Computed values

| formula | case | functional | remark | relative energy (on-surface oxygen taken as zero) [eV] |
|---|---|---|---|---|
| interstitial O atom in the subsurface layers of the Al/Ru-terminated RuAl(110) slab | 8 O adatoms per cell (10.5 nm⁻²), the most weakly bound one moved to its preferred subsurface site no deeper than 2.15 Å while the rest remain adsorbed | r2SCAN+rVV10 on rescaled rev-vdW-DF2 geometries | the same calculation in rev-vdW-DF2 missed its lab check on pure metals; the slab may have a lower magnetic state | 0.78 |
| O at a subsurface interstitial site of Al-terminated NiAl(100) | 3 O* per cell, areal density 4.5 nm⁻², weakest-binding one moved to its minimum-energy site 2.15–4.3 Å under the surface, other O* staying adsorbed | RPBE on rescaled rev-vdW-DF2 geometries | the same calculation in rev-vdW-DF2 missed its lab check on pure metals; the layer reconstructs the surface, and other reconstructions may be lower; metastable, as a structure with a displaced host atom lies lower | 3.09 |
| subsurface interstitial O under the N-terminated ε-TaN(10-11) surface | the most weakly bound atom of an adsorbed layer of 4.8 O atoms/nm² (4 per cell), with the others left on the surface, most stable site 2.15 to 4.3 Å deep | BEEF-vdW on rescaled rev-vdW-DF2 geometries | the same calculation in rev-vdW-DF2 missed its lab check on pure metals | 1.25 |
| subsurface interstitial O under the Sc-terminated ScSi(010) surface | axes c < a < b, the most weakly bound atom of an adsorbed layer of 5.2 O atoms/nm² (3 per cell), with the others left on the surface, most stable site 2.15 to 4.3 Å deep | rev-vdW-DF2 | this method missed its lab check on pure metals; metastable, as a structure with a displaced host atom lies lower | 0.40 |